First-principles data

PBE0-D3(BJ)//ωB97X-D3(BJ) run on homogeneous gas-phase protolytic reaction between SiHCl₂OH and H₂O producing SiCl₂(OH)₂ and H₂ (remark: the same calculation in ωB97M-V missed its lab check on activation energies) finished: activation enthalpy ΔH‡ at 298 K for the singlet pathway from isolated reactants = 120.8 kJ/mol
ωB97M-V//ωB97X-D3(BJ) run on gas-phase ligand exchange TaH3Cp2 + SiH2Cl2 → TaH2Cp2Cl + SiH3Cl (remark: not checked against measurements; part of the path wasn't followed, so the barrier may be higher) finished: activation enthalpy ΔH‡ at 298 K for the singlet pathway from isolated reactants = 77.5 kJ/mol
PBE0-D3(BJ)//ωB97X-D3(BJ) run on oxidative addition IrCl₃(g) + CH₃CH₂I(g) → Ir(C₂H₅)Cl₃I(g) (remark: the same calculation in ωB97M-V missed its lab check on activation energies; strong spin-orbit coupling is left out; backside and radical paths weren't searched) finished: H(TS) − H(separated reactants) at 298 K on the triplet (S = 1) surface = -1.0 kJ/mol
PBE0-D3(BJ)//ωB97X-D3(BJ) run on the gas-phase ligand exchange Mo(CH2CHCH2)4 + SiH3N(CH3)2 → Mo(CH2CHCH2)3(N(CH3)2) + SiH3CH2CHCH2 (remark: not checked against measurements; part of the path wasn't followed, so the barrier may be higher) finished: activation enthalpy ΔH‡ at 298 K for the singlet pathway from isolated reactants = 201.6 kJ/mol
ωB97M-V//ωB97X-D3(BJ) run on exchange reaction SiH(CH₃)₃(g) + SiH₄(g) → SiH₂(CH₃)₂(g) + SiH₃CH₃(g) (remark: not checked against measurements) finished: activation enthalpy ΔH‡ at 298 K for the singlet pathway from isolated reactants = 287.6 kJ/mol
CCSD(T)//ωB97X-D3(BJ) run on exchange reaction SnH₃Cl(g) + AlH₃(g) → SnH₄(g) + AlH₂Cl(g) (remark: not checked against measurements; its basis overbinds saddles with such heavy atoms, so the barrier is probably too low) finished: activation enthalpy ΔH‡ at 298 K for the singlet pathway from isolated reactants = -41.9 kJ/mol
CCSD(T)//ωB97X-D3(BJ) run on protonolysis reaction In(CH₃)₃ + CH₃C(O)OH → In(CH₃C(O)O)(CH₃)₂ + CH₄ in the gas phase (remark: the same calculation in ωB97M-V missed its lab check on activation energies; its basis overbinds saddles with such heavy atoms, so the barrier is probably too low) finished: activation enthalpy ΔH‡ at 298 K for the singlet pathway from isolated reactants = -33.9 kJ/mol
PW6B95-D3(BJ)//ωB97X-D3(BJ) run on homogeneous gas-phase protolytic reaction between Nb(CH₃)₃Cl₂ and HCOOH producing Nb(HCOO)(CH₃)₃Cl and HCl (remark: the same calculation in ωB97M-V missed its lab check on activation energies; the saddle lies below the separated products) finished: activation enthalpy ΔH‡ at 298 K for the singlet pathway from isolated reactants = 7.1 kJ/mol
PBE0-D3(BJ)//ωB97X-D3(BJ) run on exchange reaction BCl₂CH₂CH₃(g) + Zn(C₂H₅)₂(g) → BCl(CH₂CH₃)₂(g) + Zn(C₂H₅)Cl(g) (remark: not checked against measurements) finished: activation enthalpy ΔH‡ at 298 K for the singlet pathway from isolated reactants = 4.0 kJ/mol
PBE0-D3(BJ)//ωB97X-D3(BJ) run on the gas-phase protolysis WOCl3F + HCl → WOCl4 + HF (remark: the same calculation in ωB97M-V missed its lab check on activation energies) finished: activation enthalpy ΔH‡ at 298 K for the singlet pathway from isolated reactants = 37.9 kJ/mol
r2SCAN-D4//ωB97X-D3(BJ) run on gas-phase reaction MoCp2 + Si(OH)(OSiH3)3 → MoH(OSi(OSiH3)3)Cp2, second reactant: a molecular model of a lone silanol; surface modeled: silica (remark: not checked against measurements) finished: activation enthalpy ΔH‡ at 298 K for the singlet pathway from isolated reactants = 3.2 kJ/mol
r2SCAN-D4//ωB97X-D3(BJ) run on gas-phase abstraction Ru(p-cymene)(trimethylenemethane) + CH₃ → Ru(cyclo[C(CH(CH₂)(CH₃))CHCHC(CH₃)CHCH])(trimethylenemethane) + CH₄, cymene: p-cymene, tmm: trimethylenemethane (remark: the same calculation in ωB97M-V missed its lab check on activation energies) finished: 298 K activation enthalpy for the doublet channel measured from the separated-reactant asymptote = 38.0 kJ/mol